[r2SCAN+rVV10] a free-standing (101) film of 6 cation layers cut from tetragonal (P42/nmc) ZrO2, indexed on a 3.6 × 3.6 × 5.2 Å cell, bare, doped with 1 Ti for Zr per 45 Å² cell, dopants in the outermost cation layer (remark: not checked against measurements): E_sol vs. TiO2 (rutile, consumed) and ZrO2 (monoclinic, released) = 0.287 eV per Ti, change in vacuum-level discontinuity on dopant incorporation (surface near the dopants minus remote surface) = -0.11 eV
[LDA on r2SCAN+rVV10 geometries] a free-standing (-111) film of 6 cation layers cut from monoclinic (P21/c) HfO2, bare, doped with 1 Ti for Hf per 44 Å² cell, dopants in the middle layers (remark: not checked against measurements): E_sol vs. TiO2 (rutile, consumed) and HfO2 (monoclinic, released) = 0.340 eV per Ti, magnitude of the dopant-induced change in the vacuum potential step across the slab = 0.10 eV
[one-shot HSE06 on r2SCAN+rVV10 orbitals and geometries] unsupported (001) nanosheet comprising 6 cationic layers of orthorhombic Pca21-Hf0.5Zr0.5O2, polar axis c, Hf and Zr in alternate planes, 1×2 cell, with 2 × (OH⁻ added on the positive face and H⁺ added on the negative face), doped with 1 Ti for Hf per 53 Å² cell, dopants in the outermost cation layer at the polarization's positive face (remark: not checked against measurements): E_sol vs. TiO2 (rutile, consumed) and HfO2 (monoclinic, released) = -0.645 eV per Ti